When Sb dissolved in Mo₂C (Pbcn, orthorhombic) (chemical potentials bounded by the elemental phases or spontaneous vacancy formation, competing compounds not considered) is calculated with PBEsol on r2SCAN geometries (remark: the same calculation in r2SCAN missed its lab check; this route is in doubt), the equilibrium activation energy of diffusion by Mo vacancies, from its most stable site (Mo-rich) is 5.06 eV and the equilibrium activation energy of diffusion by Mo vacancies, from its most stable site (C-rich) is 4.75 eV.
When Co dissolved in MoSi₂ (I4/mmm, tetragonal) (chemical potentials bounded by the elemental phases or spontaneous vacancy formation, competing compounds not considered) is calculated with PBEsol on r2SCAN geometries (remark: the same calculation in r2SCAN missed its lab check; may not be converged with the cell's size; this route is in doubt), the equilibrium activation energy of diffusion by Mo vacancies, from its most stable site (Mo-rich) is 10.03 eV, the equilibrium activation energy of diffusion by Si vacancies, from its most stable site (Mo-rich) is 2.24 eV, the equilibrium activation energy of diffusion by Mo vacancies, from its most stable site (Si-rich) is 7.84 eV and the equilibrium activation energy of diffusion by Si vacancies, from its most stable site (Si-rich) is 5.46 eV.
When W dissolved in MoP (P6̄m2, hexagonal) (chemical potentials bounded by the elemental phases or spontaneous vacancy formation, competing compounds not considered) is calculated with r2SCAN meta-GGA (remark: this method missed its lab check; this route is in doubt), the equilibrium activation energy of diffusion by Mo vacancies, from its most stable site (Mo-rich) is 6.62 eV and the equilibrium activation energy of diffusion by Mo vacancies, from its most stable site (P-rich) is 5.21 eV.
We ran RPBE on r2SCAN geometries on Pd dissolved in MoC (P6̄m2, hexagonal) (chemical potentials bounded by the elemental phases or spontaneous vacancy formation, competing compounds not considered) (remark: the same calculation in r2SCAN missed its lab check) and found that its equilibrium activation energy of diffusion by Mo vacancies, from its most stable site (Mo-rich) is 7.98 eV and its equilibrium activation energy of diffusion by Mo vacancies, from its most stable site (C-rich) is 7.62 eV.